DFT results

| compound | space group | system | theory | remark | result |
|---|---|---|---|---|---|
| Ca6S5 | C2/m | - | HISS | - | calculated Eg^dir 1.192 eV |
| NbW3S6Se2 | Imm2 | vanadium dopant on a W site (next to 6 S), 1 in 6 | r2SCAN+D3(BJ) | - | lattice constant a 3.246 Å; b-axis lattice constant 24.80 Å; unit-cell edge length c 5.611 Å; average distance from the dopant site to its 6 nearest neighbors 2.376 Å; volume change per atom -0.428 % |
| Ba5As2 | C2/c | (001) face, 12.9 Å film | DFT-PBEsol | - | vacuum work function 2.51 eV |
| Zr6Fe7 | R-3m | - | EAM (force field) | - | bulk modulus B 177 GPa |
| Hf6Ir5Rh | P-1 | neutral vacancy on the Ir sublattice (V_Ir) (next to 7 Hf and 4 Ir), 24-atom cell, from the pure elements | DFT-PBEsol | - | defect formation energy 2.38 eV |
| CsKIn2I4 | P2/m | neutral K-on-In antisite (site 2 of 2), 32-atom cell | r2SCAN+rVV10 | - | calculated widest band gap in the vicinity of the Fermi level 2.547 eV; calculated E_LUMO − E_HOMO 2.547 eV |
| MgGa2 | I4/mmm | (110) surface, 6.4 Å film | PBEsol+D3(BJ) | doubtful | density of states within about 0.2 eV of the Fermi energy 0.383 states/eV per atom |
| ScAlN2 | P3m1 | (11-20) surface, 8.3 Å film | mBEEF | - | calculated Eg^dir 2.595 eV |
| YPdGa2 | Cmcm | (010) face, 15.0 Å film | DFT-PBEsol | - | density of states within about 0.2 eV of the Fermi energy 0.504 states/eV per atom |
| In4Sn | P4/nbm | (101) face, 9.2 Å film | DFT-r2SCAN | - | surface energy 0.35 J/m2 |
| TiNb2Mo3 | Amm2 | (010) face, 4.6 Å film | AM05 | doubtful: it includes the strain energy of another functional's geometry | surface energy 2.74 J/m2 |
| CoNi3Si8 | Fmmm | As substituting for Si, 1 in 16 | DFT-r2SCAN | - | density of states within about 0.4 eV of the Fermi energy 0.200 states/eV per atom |
| kesterite-type Cu2ZnSnS4 | - | O dopant on a S site (O_S), 1 in 16 | DFT-PBEsol | - | energy of substitution -0.48 eV |
| HfNbRh6 | P4/mmm | neutral Hf on the Rh site (Hf_Rh) (site 1 of 2), 32-atom cell, from the pure elements | PET-OMat-S (machine-learned potential) | - | defect formation energy 0.15 eV |
| Mg2Pt3Si | R-3m | neutral vacancy on the Mg sublattice (V_Mg), 24-atom cell | DFT-HSE06 | - | density of states within about 0.4 eV of the Fermi energy 0.222 states/eV per atom |
| Sr2PtNi3Sb4 | P-4m2 | neutral vacancy on the Sb sublattice (V_Sb) (site 1 of 3), 30-atom cell | DFT-HSE06 | - | density of states within about 0.4 eV of the Fermi energy 0.418 states/eV per atom |
| PbCdZn2Se4 | I-4 | (100) surface, 15.3 Å film | DFT-PBEsol | - | calculated E_gap 1.48 eV |
| RbNaCuP | P2_1/m | - | DFT (LDA) | - | calculated widest band gap in the vicinity of the Fermi level 0.785 eV; calculated E_LUMO − E_HOMO 0.785 eV |
| BaMgPt2Ga2 | C2/m | - | DFT-PBEsol | - | lattice constant a 7.652 Å; b-axis lattice constant 4.402 Å; unit-cell edge length c 7.531 Å; mass density 9.050 g cm⁻³; average distance from each atom to its closest neighbor 2.757 Å; average distance from Mg to its 12 nearest neighbors 2.875 Å |
| Ga2AlBAs4 | R3m | (11-20) surface, 3.9 Å film | DFT-PBEsol | - | ionisation energy 5.45 eV |
| HfTaS2Se2 | - | Sb substituting for Hf in a sheet, 1 in 6 | DFT-HSE06 | doubtful: a missing or small moment may come from starting with too little spin, or none | calculated E_LUMO − E_HOMO 0.000 eV |
| Ga2Al3AsSb4 | Cm | (010) surface, 4.3 Å film | DFT-HSE06 | - | calculated Eg^dir 2.054 eV |
| La4Si2Sb | I-42d | Ga dopant on a Si site (Ga_Si), 1 in 8 | DFT (LDA) | doubtful: it includes the strain energy of another functional's geometry | energy of substitution 0.50 eV |
| SrCu3 | R-3m | (11-20) surface, 8.3 Å film | DFT-HSE06 | doubtful: it includes the strain energy of another functional's geometry | surface energy 0.87 J/m2 |